Q: What does PBEsol on HSE06 geometries give for the Sr–Ta complex (Sr_Hf–Ta_Hf) in HfO₂ (space group Pca2₁) (charge -2, spin 1/2, about C1 symmetry, nucleus: Sr with 8 O at 2.27 to 3.05 Å, part of the defect, 3.7 Å from the atom with the most spin) (remark: the electron may be partly the host's own; the sign means little, as η is near 1)?
A: The quadrupole coupling eQVzz/h of ⁸⁷Sr is -44.2 MHz.

Q: What does DD-PBE0 on HSE06 geometries give for the Sr–Ti complex (Sr_Hf–Ti_Hf) in ordered Hf₀.₅Zr₀.₅O₂ (space group Pc) (polar orthorhombic phase, Hf and Zr in alternate (001) planes, charge -1, spin 1/2, about C1 symmetry, nucleus: Sr with 8 O at 2.33 to 3.02 Å, part of the defect, 2.33 Å from the atom with the most spin) (remark: this charge is never the stable one; the sign means little, as η is near 1)?
A: The quadrupole coupling eQVzz/h of ⁸⁷Sr is -34.0 MHz.